* EtSH adsorbed on fluorinated α-Al2O3(1-102), with 8.2 terminal F and 8.2 bridging F per nm², molecularly adsorbed at 0.82 per nm²: rev-vdW-DF2//r2SCAN+rVV10 (remark: not checked against measurements; the surface is metastable, as it has a lower form; a bond of the surface opens) adsorption energy E_ads (negative = exothermic) -0.70 eV
* atomic F adsorbed on Ru/Si-terminated CsCl-type RuSi(110) precovered with 14.4 Si per nm², 0.97 nm² of surface per periodic cell: r2SCAN+rVV10//rev-vdW-DF2 (remark: the same calculation in rev-vdW-DF2 missed its lab check on clean surfaces; the surface itself rearranges) E_ads (negative if bound) -5.12 eV, E_ads − E_ads(clean surface), positive if weaker -0.61 eV
* SiMe2(NMe2)2 adsorbed on bare monoclinic HfO2(001), molecularly adsorbed at 0.95 per nm²: HSE06-D3//r2SCAN+rVV10 (remark: not checked against measurements; the surface is metastable, as it has a lower form; a bond of the surface opens) adsorption energy E_ads (negative = exothermic) -2.20 eV
* NF3 on the bare (10-10) surface of wurtzite ZnO, molecularly adsorbed at 0.75 per nm²: r2SCAN+rVV10 (remark: not checked against measurements; at best metastable, as a reacted form is lower in r2SCAN+rVV10) adsorption energy E_ads (negative = exothermic) -0.42 eV
* (CH3)2NNH2/Pt(111): RPBE//rev-vdW-DF2 (remark: the same calculation in rev-vdW-DF2 missed its lab check) E_ads (negative if bound) -0.61 eV, formation energy E_f with respect to gaseous CH4, NH3 and H2 3.30 eV
* H2 adsorbed on 4H-SiC(0001) with monolayer H termination of the top Si atoms, molecularly adsorbed at 1.02 per nm²: rev-vdW-DF2//r2SCAN+rVV10 (remark: not checked against measurements) adsorption energy E_ads (negative = exothermic) -0.03 eV
* adsorbed MoBr4 on Si-terminated Mo3Si(110) carrying 7.4 pre-adsorbed Br per nm², 1.35 nm² of surface per periodic cell: r2SCAN+rVV10//rev-vdW-DF2 (remark: the same calculation in rev-vdW-DF2 missed its lab check on clean surfaces) E_ads (negative if bound) -0.51 eV
* Zr(NEtMe)4 adsorbed on a free monolayer of WS2, molecularly adsorbed at 0.72 per nm²: rev-vdW-DF2//r2SCAN+rVV10 (remark: not checked against measurements) adsorption energy E_ads (negative = exothermic) -0.83 eV
* EtOH adsorbed on zinc-blende ZnS(110), with one H2S for each top Zn, a third of them split into SH and H, molecularly adsorbed at 0.82 per nm²: RPBE-D3//r2SCAN+rVV10 (remark: not checked against measurements) adsorption energy E_ads (negative = exothermic) -0.50 eV
* CH3 adsorbate on the Si-terminated (011) surface of PtSi (axis setting b < a < c) precovered with 5.1 F atoms per nm², 1.58 nm² of surface per periodic cell: optB88-vdW//rev-vdW-DF2 (remark: the same calculation in rev-vdW-DF2 missed its lab check on clean surfaces; the surface itself rearranges; the layer rearranges into a higher form than its reference, and a lower one may exist) E_ads (negative if bound) -2.22 eV, E_ads − E_ads(clean surface), positive if weaker 0.77 eV
* H2 adsorbed at 13.4 Si nm⁻² precoverage on the Ni-terminated δ-Ni2Si(100) surface (axes b<a<c), 1.05 nm² of surface per periodic cell: rev-vdW-DF2 (remark: this method missed its lab check on clean surfaces) E_ads (negative if bound) -0.08 eV
* PH3 on unpassivated TiC(100), molecularly adsorbed at 0.82 per nm²: rev-vdW-DF2 (remark: the same calculation in r2SCAN+rVV10 missed its lab check; at best metastable, as a reacted form is lower in r2SCAN+rVV10) adsorption energy E_ads (negative = exothermic) -0.66 eV